Formula	Space group	Theory	Specific surface energy [J/m2]
Sc₈Ag₄Ga₃Sn (111) surface	Pm-3m	DFT (PBEsol)	1.4